DFT results

sigma-5 (310)[001] symmetric tilt grain boundary in fcc Au with K impurity (one segregated atom for every 0.54 nm² of boundary) was studied in DFT (PBEsol) (remark: the same calculation in r2SCAN missed its lab check), where its segregation energy from a substitutional site in bulk Au (negative if bound) (most stable site) equals -1.37 eV.